First-principles data

Ba3 Br1 F1 N2 Sr1 in Pm by HSE06 hybrid DFT -> calculated bandgap 2.1 eV
Cu1 Ni1 Sr2 (11$\bar{2}$0) surface in R3m, thickness t = 8.3 Å by HSE06 hybrid DFT -> calculated bandgap 0.0 eV
Al4 Co1 Cu2 (010) surface in Cm, thickness t = 4.1 Å by HISS -> calculated bandgap 0.0 eV
TiWCr2N2 in P4mm, (110) surface, 8.3 Å film by DFT-LDA -> calculated bandgap 0.0 eV
Co1 Si2 Ti2 in P4/mbm by GGA-PBEsol -> calculated bandgap 0.0 eV
ordered LaIn$_{0.5}$Ga$_{0.5}$ (110) surface in P4/mmm, thickness t = 8.0 Å by r2SCAN+rVV10+SOC -> calculated bandgap 0.0 eV
O5 Sr2 Zn3 in Immm by HSE12s -> calculated bandgap 2.3 eV
Al2 As2 B1 P1 (11$\bar{2}$0) surface in P3m1, thickness t = 7.5 Å by HISS+SOC -> calculated bandgap 1.7 eV
aluminum orthoniobate (AlNbO$_{4}$) in C2/c by HSE06 hybrid DFT -> calculated bandgap 4.3 eV
Ni1 Si1 Th1 (100) surface in I4$_{1}$md, thickness t = 8.1 Å by HSE06 hybrid DFT -> calculated bandgap 0.0 eV
Ir1 Mg1 Ta1 Zn1 (110) surface in F$\bar{4}$3m, thickness t = 13.3 Å by HSE06 hybrid DFT -> calculated bandgap 0.0 eV
Nb5 Ta4 Ti1 in P4/mmm by HSEsol+SOC -> calculated bandgap 0.0 eV
MnCu2Ga in Fm-3m, (110) surface, 6.2 Å film by BEEF-vdW -> calculated bandgap 0.0 eV
Ag2 Ge1 Hg1 S1 Se3 (010) surface in Cm, thickness t = 16.6 Å by HISS -> calculated bandgap 1.7 eV
Hf1 Nb1 Zr3, (010)-cut slab, slab thickness of about 14 Å, indexed in the ordered cell, Zr atoms nearest the surface replaced with Ti by HSE06 hybrid DFT -> calculated bandgap 0.0 eV
MnAl5 in P-62m, (10-10) surface, 4.0 Å film by HSE06 hybrid DFT -> calculated bandgap 0.0 eV
ordered Mg$_{0.2}$Hg$_{0.8}$O in I4/m by HSE06 hybrid DFT -> calculated bandgap 0.0 eV
Pt1 Pu1 (001) surface in Cmcm, thickness t = 12.7 Å by DFT-LDA -> calculated bandgap 0.0 eV
Ag1 Ca1 Sr1 (110) surface in C2/m, thickness t = 8.1 Å by HISS -> calculated bandgap 0.0 eV
ordered Al$_{0.75}$Ga$_{0.25}$P$_{0.5}$As$_{0.5}$ in I4/mmm by DFT-LDA -> calculated bandgap 0.0 eV
Au1 Cs1 Se3 (001) surface in C2/c, thickness t = 3.5 Å by HISS+SOC -> calculated bandgap 3.1 eV
Al3 Cu1 Nb2 in P6$_{3}$/mmc by DFT-LDA -> calculated bandgap 0.0 eV
Cu13 Pt2 (100) surface in P$\bar{1}$, thickness t = 10.6 Å by SG4 -> calculated bandgap 0.0 eV
Ge4 Ta3 Zr2 (010) surface in P2$_{1}$/c, thickness t = 3.5 Å by HSE06 hybrid DFT -> calculated bandgap 0.0 eV